DFT results

free-standing (010) slab of polar orthorhombic (Pca21) HfO2 with 6 cation layers, polar axis c, 2×1 cell, bare, doped with 2 Al for Hf and 1 O vacancy per 53 Å² cell, dopants in the second cation layer at the face with the higher vacuum level before doping; PBEsol on r²SCAN+rVV10 geometries (remark: the same calculation in r2SCAN+rVV10 missed its lab check; the doped film is only metastable with the dopants in the middle); E(Al in the given layer) − E(Al at the film center): -0.093 eV per Al
m-ZrO2 (-111) slab in vacuum (P21/c, 6 cation layers), clean, 1 Al in place of Zr plus 1 F in place of O per 44 Å² surface cell, dopants in the second cation layer; r²SCAN+rVV10 (remark: this method missed its lab check); E(Al in the given layer) − E(Al at the film center): -0.236 eV per Al